Simulation summary

compound; space group; case; method; remark; result
Y3Zr2InSn2; Cmcm; -; r²SCAN; -; energy of formation -0.67 eV per atom
AuHg2 intermetallic; P63/mmc, #194; (11-23) surface; r2SCAN+rVV10; perhaps lowered by a distortion; surface energy 0.45 J/m²
Ta3VSb12O32; P1; -; r²SCAN; -; electronic permittivity by r2SCAN 5.37
Ca2Ge; Pnma; -; r²SCAN; -; bulk modulus 38 GPa